- the reaction AlH3(N(CH3)3)* → AlH3* + N(CH3)3* on Ir(111) precovered with 6.8 Cl per nm², 1.03 nm² cell: r²SCAN+rVV10//rev-vdW-DF2 (remark: the same calculation in rev-vdW-DF2 missed its lab check on clean surfaces' barriers; an adsorbed state may be short-lived; it may split as it lands; only an estimate, as no saddle converged) activation energy from the adsorbed reactant 2.29 eV
- the reaction SiH2Cl2* → SiH2Cl* + Cl* on Ru/Si-terminated CsCl-type RuSi(110) precovered with 7.2 Cl per nm², 0.97 nm² cell: optB88-vdW//rev-vdW-DF2 (remark: the same calculation in rev-vdW-DF2 missed its lab check on clean surfaces' barriers; the layer rearranges into a higher form than its reference, and a lower one may exist; the saddle has no imaginary mode on a rigid slab; the surface itself rearranges; the saddle is mainly another motion than the bond's breaking) activation energy from the adsorbed reactant 0.66 eV
- the reaction Rh(CH2CHCH2)3* → Rh(CH2CHCH2)2* + CH2CHCH2* on Rh(111) precovered with 10.2 O per nm², 1.57 nm² cell: rev-vdW-DF2 (remark: this method missed its lab check on clean surfaces' barriers; an adsorbed state may be short-lived; the path may rise further; only an estimate, as no saddle converged) activation energy from the adsorbed reactant 0.24 eV
- surface reaction SiBr₃I_ads → SiBr₂I_ads + Br_ads on tetragonal MoSi₂(110) terminated by both Mo and Si atoms: RPBE//rev-vdW-DF2 (remark: the barrier may be too low, as DFT didn't follow the whole path) activation energy from the adsorbed reactant 0.29 eV, transition-state energy relative to the gas-phase reactant -0.85 eV
- reaction Ru(acac)2(CO)2* → Ru(acac)2(CO)* + CO* on Ru(0001) precovered with 5.7 CO per nm², 1.59 nm² cell, acac: acetylacetonate: RPBE//rev-vdW-DF2 (remark: the reactant is unbound in this method, so this means little) activation energy from the adsorbed reactant 0.34 eV
- reaction SiHCl3* → SiHCl2* + Cl* on Si-terminated C54-TiSi2(111) precovered with 3.9 (Cp) per nm², surface cell area 1.82 nm²: rev-vdW-DF2 (remark: this method missed its lab check on clean surfaces' barriers; the layer has a lower arrangement that the search missed) activation energy from the adsorbed reactant 1.89 eV, transition-state energy relative to the gas-phase reactant 1.51 eV
- the reaction Cu(acac)2* → Cu(CH3C(O)CHC(CH2)O)(acac)* + H* on Al-terminated θ-CuAl2(001) precovered with 1.6 CH3CH(CH2)CH3 per nm², 1.83 nm² cell, acac: acetylacetonate: RPBE//rev-vdW-DF2 (remark: the surface itself rearranges; a bond is so stretched that an adsorbate may be little more than its pieces; the layer rearranges into a lower form than its reference; an adsorbed state may be short-lived; it may split as it lands; counts from the reactant's rearranged layer) activation energy from the adsorbed reactant 1.20 eV
- dissociation of adsorbed PF into adsorbed F and P on Al/Ru-terminated RuAl(110): optB88-vdW//rev-vdW-DF2 (remark: the same calculation in rev-vdW-DF2 missed its lab check) activation energy from the adsorbed reactant 0.04 eV
- reaction AlH(CH₃)I* → AlHI* + CH₃* on Al/Cu-terminated η2-CuAl(001) (axes b < c < a): optB88-vdW//rev-vdW-DF2 (remark: the same calculation in rev-vdW-DF2 missed its lab check) activation energy from the adsorbed reactant 0.74 eV, transition-state energy relative to the gas-phase reactant -1.51 eV
- the reaction N2* → 2 N* on Al-terminated NiAl(100): rev-vdW-DF2 (remark: this method missed its lab check) activation energy from the adsorbed reactant 0.88 eV, transition-state energy relative to the gas-phase reactant -0.12 eV
- the reaction CO* → C* + O* on Al/Co-terminated CoAl(110) precovered with 6.6 O per nm², 0.91 nm² cell: rev-vdW-DF2 (remark: this method missed its lab check on clean surfaces' barriers; the program warned about an electronic state) activation energy from the adsorbed reactant 1.61 eV
- the reaction Ni(CH2CHCH2)(Cp)* → Ni(CH2CHCH)(Cp)* + H* on Ni/Si-terminated NiSi(111) precovered with 2.6 H per nm², 1.16 nm² cell: RPBE//rev-vdW-DF2 (remark: the layer rearranges into a higher form than its reference, and a lower one may exist; the surface itself rearranges; the reactant is unbound in this method, so this means little) activation energy from the adsorbed reactant 1.43 eV